First-principles data

Within harmonic transition-state theory on r2SCAN+rVV10//rev-vdW-DF2, the reaction HCOOH* → HCO* + OH* on Ru(0001) precovered with 1.3 hfac per nm² (1.59 nm² cell, hfac: hexafluoroacetylacetonate) (remark: the same calculation in rev-vdW-DF2 missed its lab check on clean surfaces' barriers; any barrier to entering the layer is left out) is found to have a log10 of the probability of reaction per impinging gas molecule at 300 °C, provided the layer does not block it of 0.0.